When the Alᵢ defect in PdAl (P2₁3) is calculated with r2SCAN (remark: not checked against measurements; its lowest form is Al on Pd's site plus Pd interstitial), the binding energy E_b (Al on Pd's site and Pd interstitial, positive if bound) is 1.24 eV. We ran ωB97X-D3(BJ) on the transition state of the gas-phase oxidative addition Rh(acac)(CO) + HF → RhH(acac)F(CO) (singlet path; acac: acetylacetonate) and found that its r_F–H (breaking bond) is 1.37 Å, its Mayer bond order of the scissile fluorine–hydrogen bond is 0.32, its Rh-F distance (forming bond) is 2.03 Å, its Mayer's bond order for the nascent rhodium-fluorine bond is 0.47, its Rh-H distance (forming bond) is 1.55 Å and its Mayer's bond order for the nascent rhodium-hydrogen bond is 0.69. We ran ωB97M-V/SMD//B3LYP-D4 on the splitting of the Si–H bond of the silicon-mimicking cluster Si(SiH₃)₂(OH)-H by a water molecule with NH₃ assisting in aqueous media (microsolvated by 3 extra waters, 1 mol/L etchant, associative route) (remark: this method missed its lab check; no saddle was found, so a constrained structure stands in for it) and found that its ΔG of TS2 vs. separated reactants (Si–H cleavage, 25 °C) is 72.6 kJ mol⁻¹. When an ordered alloy with Mg substituting for 1 of 16 W atoms in W (Im3̄m) (neutral W₁₅Mg supercell, space group Pm-3m, uniaxial tension along [100], transverse stresses relaxed) is calculated with r2SCAN, the length of the most stretched W–W bond at 0% tensile strain is 3.199 Å, the length of the most stretched W–W bond at 1% tensile strain is 3.234 Å, the length of the most stretched W–W bond at 2.5% tensile strain is 3.288 Å, the length of the most stretched W–W bond at 5% tensile strain is 3.377 Å, the length of the most stretched W–W bond at 7.5% tensile strain is 3.468 Å and the length of the most stretched W–W bond at 10% tensile strain is 3.558 Å. When the reaction Sc(Me-amd)Cp2* → Sc(Me-amd)(Cp)* + (Cp)* on Al/Sc-terminated Al3Sc(111) precovered with 10.3 Sc per nm² (2.03 nm² cell, Me-amd: N,N'-dimethylacetamidinate) is calculated with r2SCAN+rVV10//rev-vdW-DF2 (remark: the same calculation in rev-vdW-DF2 missed its lab check on clean surfaces' barriers; may include the slab's own magnetism; the program warned about an electronic state; an adsorbate's ring lies on the surface, and has nearly left its metal; an adsorbed state may be short-lived; it may split as it lands; the path may rise further; only an estimate, as no saddle converged; the top lies below the separated reactants or products), the intrinsic activation energy of the surface step, from the adsorbed reactant is -0.06 eV. When an O atom (bonded to 4 Zn; 2.88 Å from the defect) at an O vacancy holding one H (charge -1; as H on metal; the missing O was bonded to 5 Zn; nearest metals Zn at 2.0 Å, Zn at 2.0 Å, Zn at 2.2 Å, Zn at 2.4 Å and Zn at 2.5 Å) in amorphous Ga-Zn oxide (Ga:Zn = 1:5) is calculated with LAK on r2SCAN geometries (remark: such values missed their lab check; a learned potential made the glass; it may ionize in a larger cell; metals trap two of the electrons, and in HSE06 such forms are almost never as stable as charge +1), the nuclear quadrupole coupling constant C_Q of ¹⁷O is -2.43 MHz. We ran r2SCAN on Pt-doped Σ11 (113)[11̄0] symmetric tilt grain boundary in fcc Rh (Rh substitutional site, 1.3 Å off the boundary plane, 1 solute/0.84 nm²) (remark: this method missed its lab check) and found that its segregation energy relative to a substitutional site in bulk Rh (negative = favorable segregation) is -0.03 eV. When the reaction Si-N + H2 → Si-H + H-N of one molecule with one Si-N bond in amorphous Hf2Si2O5N2 (at one 1.69 Å bond picked as typical, with the attacked Si bonded to 2 O and 2 N, and the leaving N to 3 Si at angles of 120° and 151° to the bond) is calculated with PBE0-D3(BJ) on r2SCAN+rVV10 geometries (remark: a learned potential made the glass), the calculated HOMO–LUMO gap at Γ of the initial molecule-free cell is 4.85 eV and the calculated band gap E_g of the simulation cell (Γ point, pre-reactive complex) is 4.85 eV. We ran r2SCAN ΔSCF on r2SCAN+rVV10 geometries on a C atom (bonded to 3 H and Ga; one of 2 alike) of intact adsorbed GaMe3 on clean Co(0001) (θ = 1.19 nm⁻²) (remark: its lab check passed, but had no case like this; at best metastable, as a reacted form is lower) and found that its E_B(C 1s) (E_F = 0, calibrated to one experimental line) is 282.85 eV. When an O atom (bonded to 3 Ga at 1.87 to 1.93 Å) (the 2nd highest in coupling of 3 such) in a-Ga₂O₃ (defect-free, melt-quenched sample 8) is calculated with r2SCAN with semicore states (remark: such values missed their lab check; a learned potential made the glass), the nuclear quadrupole coupling constant C_Q of ¹⁷O is 3.59 MHz. When the gas-phase ligand exchange NiH(tmeda)Cl + BH3 → NiH2(tmeda) + BH2Cl (tmeda: tetramethylethylenediamine) is calculated with ωB97X-D3(BJ), the B–H bond length (reacting bond, second reactant) is 1.20 Å, the BO_Mayer(B–H) of the reacting bond in reactant 2 is 0.98 and the Hirshfeld charge of the boron atom in the second reactant is 0.18 e. When the recoil ejection of H from the surface of Si0.5Ge0.5(100)-(2×1), with one H on each dimer atom, then modified (added HCl: 0.8 per nm²) (kick along the outward normal to the H atom, which has 1 H-Ge bond to the surface and lies 0.41 Å below the highest atom, 1.22 nm² cell at 0 K, one trajectory after a recoil of 3.327 eV) is calculated with r2SCAN molecular dynamics, the restoring force F acting on the recoiling H atom at 2.26 fs is 2.68 eV/Å, the restoring force F acting on the recoiling H atom at 5.26 fs is 2.18 eV/Å, the restoring force F acting on the recoiling H atom at 9.74 fs is 0.70 eV/Å and the restoring force F acting on the recoiling H atom at 16.1 fs is 0.28 eV/Å.